Computed values

At the r2SCAN+rVV10 level, NH3 adsorbed on α-quartz SiO2(10-10) with 7.6 vicinal silanols per nm² (molecular adsorbate, areal density 0.76 nm⁻²) shows a shortest hydrogen bond (O-H···N, from the surface's H to the acceptor) of 1.54 Å and a largest change in N-H bond length on adsorption of 0.005 Å.
According to HSE06 (relaxed in HSE06), V_O defect in amorphous In-Ga-Zn oxide, In/Ga/Zn = 1/2/1 (averaged across sites) (remark: a learned potential made the glass; not checked against measurements; the RPA puts such levels lower in energy) has a transition level below conduction band (+2/0) of 0.22 eV, a transition level below conduction band (+2/0, after any downhill hop at each charge) of -0.10 eV and a transition level below conduction band (+2/0, with both charges kept at one site) of 0.31 eV.